First-principles data

At the HSE06 (relaxed in HSE06) level, F on O's site in amorphous In-Zn oxide (In:Zn = 1:3) (at an O site originally bonded to Zn at 1.92 Å, Zn at 1.96 Å, Zn at 1.99 Å, Zn at 2.02 Å, Fermi level at the conduction band minimum, against ½F2 and ½O2) (remark: a learned potential made the glass; not checked against measurements; one site in one model; includes a lasting rearrangement of the glass) shows a formation energy in charge state +1 of -1.60 eV and a formation energy in charge state -1 of 1.07 eV. At the BEEF-vdW on rev-vdW-DF2 geometries level, an ordered monolayer of the carboxylic acid C19H38O2 (R-COOH → RCOO* + ½ H2, R = octadecyl) on bare (111)-oriented silver surface (remark: this kind of calculation missed its lab check) shows a grafting density σ with minimum energy per molecule (σ = 3.97, 4.63 or 5.56) of 4.63 molecules/nm². At the PBEsol on HSE06 geometries level, a substitutional Ga impurity at the Sn site in rutile tin dioxide (space group P4<sub>2</sub>/mnm, No. 136) (charge 0, spin 1/2, about C2v symmetry, nucleus: Sn with 6 O at 2.02 to 2.19 Å, 2.19 Å from the atom with the most spin, mean of 2 alike) shows a N↑ − N↓ in the atom's Voronoi cell of -0.005 electrons. At the transition-state theory on r²SCAN+rVV10 level, the reaction Si(nBu)(OH)3 → C4H11O3Si* + H* (by O-H scission; Si(nBu)(OH)3 = butyltrihydroxysilane) on Mo (110), bare (cell footprint 1.12 nm², gas pressure set to 10 Pa) (remark: this method missed its lab check on sticking probabilities; with estimated vibrations) shows an Arrhenius activation energy of the reaction from the adsorbed state at 250 °C of 0.31 eV, a lg(A/s⁻¹) for the forward reaction of the adsorbed reactant, T = 250 °C of 14.1, a log10 k<sub>fwd</sub> (k<sub>fwd</sub> in s⁻¹, adsorbed reactant) at 250 °C of 11.2, a log10(k<sub>rev</sub>/s⁻¹) at 250 °C of -5.1 and a log10 of the reactive sticking coefficient at 250 °C of 0.0. At the PBE0-D3(BJ) level, the gas-phase reaction WCl4 + SiH4 → WHCl3 + SiH3Cl (remark: not checked against measurements) shows a ΔrH(298 K) of 23.0 kJ mol⁻¹ and a reaction entropy ΔS<sub>r</sub> (298 K, 1 bar) of 28 J/(mol K). At the harmonic transition-state theory on r²SCAN+rVV10//rev-vdW-DF2 level, the reaction Ir(MeCp)(cod)* → Ir(cyclo[C(CH2)CHCHCHCH])(cod)* + H* on Ir(111) precovered with 1.2 (MeCp) per nm² (1.61 nm² cell, cod: 1,5-cyclooctadiene) (remark: the same calculation in rev-vdW-DF2 missed its lab check on clean surfaces' barriers; any barrier to entering the layer is left out; may be too fast, as any rise to the separated fragments isn't counted) shows a log10 of the reactive sticking probability at 300 °C, assuming no blocking by the layer of 0.0. At the ωB97M-V/C-PCM//B3LYP-D4 with no outer waters level, the reaction [MoO<sub>2</sub>(C<sub>3</sub>H<sub>3</sub>O<sub>4</sub>)(OH)(H<sub>2</sub>O)] + C<sub>3</sub>H<sub>4</sub>O<sub>4</sub> ⇌ [MoO<sub>2</sub>(C<sub>3</sub>H<sub>3</sub>O<sub>4</sub>)<sub>2</sub>(H<sub>2</sub>O)] + H<sub>2</sub>O in aqueous solution (ligand, in any protonation state: malonate) (remark: not checked against measurements, and ωB97M-V/SMD's mean absolute error on binding constants is 8.1 log units) shows a common logarithm of the reaction equilibrium constant at 25 °C of -2.8. At the r²SCAN level, the C–K complex (C<sub>Si</sub>–K<sub>i</sub>) in α-quartz silica (charge 0, C1 symmetry, local vibrational mode: the 3rd highest of 3, in a phonon gap) (remark: its lab check passed, but had no case like this; may lie within the host's longitudinal optical band) shows a ¹²C→¹³C isotope shift of the harmonic frequency for the defect's C atom of -4.3 cm-1. According to r²SCAN, an In atom (bonded to 5 O; 3.45 Å from the defect) at interstitial H (charge +1; as a hydroxyl; nearest metals Ga at 2.3 Å, Ga at 2.5 Å, In at 3.2 Å, Ga at 3.4 Å and In at 3.5 Å) in amorphous InGaZnO<sub>4</sub> generated with a cooling rate of 270 K/ps (remark: such values missed their lab check, which had only other elements; a learned potential made the glass; includes a lasting rearrangement of the glass) has a ¹¹⁵In quadrupolar coupling constant C_Q of 72 MHz and an EFG asymmetry parameter η of 0.47. According to r²SCAN with semicore states, an O atom (bonded to 1 In and 2 Zn at 1.87 to 2.05 Å) in In-Ga-Zn oxide (amorphous, 2:1:1 metal atomic ratio) (defect-free, melt-quenched sample 6) (remark: such values missed their lab check; a learned potential made the glass) has a ¹⁷O quadrupolar coupling constant C_Q of 4.88 MHz. At the transition-state theory on ωB97M-V//r²SCAN+rVV10 level, the reaction [C4H9O3P]H* + MoO2Cl2 → [C4H9O3P]MoO2Cl* + HCl at a full inhibitor layer of butylphosphonic acid (bound by BuPO3H2 + OH* → PC4H10O3* + H2O; 3.4 per nm²) on amorphous TiO<sub>2</sub> with 4.1 OH/nm² (cell footprint 1.46 nm², gas pressure set to 10 Pa) (remark: not checked against measurements; from a constrained structure, not a true saddle; one patch of a glass that a learned potential made; the products lie above the transition state; with estimated vibrations) shows an Arrhenius activation energy of the reaction from the adsorbed state at 400 °C of 0.49 eV, a log10 k<sub>fwd</sub> (k<sub>fwd</sub> in s⁻¹, adsorbed reactant) at 400 °C of 9.6 and a log10 of the reactive sticking coefficient at 400 °C of -4.7. At the r²SCAN+rVV10 level, polar orthorhombic (Pca21) HfO<sub>2</sub> with In on 12.5% of the cation sites and Nb on 12.5% of the cation sites (cell and ions relaxed to zero stress, single Hf<sub>24</sub>In<sub>4</sub>Nb<sub>4</sub>O<sub>64</sub> SQS cell) shows an ECN(O) of 3.3 and a mean bond length around O of 2.119 Å. At the transition-state theory on HSE06-D3(BJ)//r²SCAN+rVV10 with a CCSD(T) cluster correction level, the etch step (*Si)2SiCl2 + H2O(g) → (*Si)SiCl2(OH) + *SiH (H2O breaking the Si-Si back bond; once the site has reacted with 1 Cl2) on Cl-Si(100) surface (2×1, 1 Cl on each dimer atom) (computational cell spanning 1.18 nm² in the surface plane) (remark: r2SCAN+rVV10 missed its lab check on barriers; includes the strain of a crowded layer) shows a log10 of the elementary-step rate per free surface site in s⁻¹ from the gas at p = 1 Torr and T = 25 °C of -4.7, a log10 of the elementary-step rate per free surface site in s⁻¹ from the gas at p = 1 Torr and T = 250 °C of -2.2, a log10 of the elementary-step rate per free surface site in s⁻¹ from the gas at p = 1 Torr and T = 600 °C of -0.7 and a log base 10 of the per-second reaction rate constant of the adsorbed species at 25 °C of 1.2. According to r²SCAN+rVV10, initially bare InP(110), after adsorbing 2.0 HBr per nm² (1.47 nm² cell) (remark: this method missed its lab check on level shifts) has a valence band edge of the top half of the slab, referenced to the vacuum level of -6.14 eV and an E<sub>LUMO</sub> − E<sub>vac</sub> for the upper half of the slab of -4.65 eV. According to HSE06 on r²SCAN+rVV10 geometries, tetragonal (P42/nmc) HfO2 with Gd on 12.5% of the cation sites, Ce on 6.25% of the cation sites and compensating vacancies on 3.12% of the O sites (stress-free, one quasi-random Hf26Gd4Ce2O62 cell) (remark: not checked against measurements; the tetragonal cell is distorted, and is tetragonal only on average; 4f levels left out) has a theoretical band gap (counting any defect levels) of 3.52 eV. According to PBEsol, diffusion of the Si self-interstitial along the coincidence interface of tetragonal WSi2(110) with Ta-terminated WC-type TaN(0001) (matched at 4:9 surface cells, rotated by 0.2°, TaN strained by 3.1% and 2.3%) (remark: the same calculation in r2SCAN missed its lab check; an idealized interface) has a ΔE<sub>m</sub> ([-111]) of 1.03 eV, an activation energy for in-plane migration normal to [-111] of 1.03 eV, a lowest activation energy for migration along the boundary minus that in the bulk of 0.60 eV and a migration barrier in the easiest direction minus the bulk's, plus the segregation energy of -2.67 eV.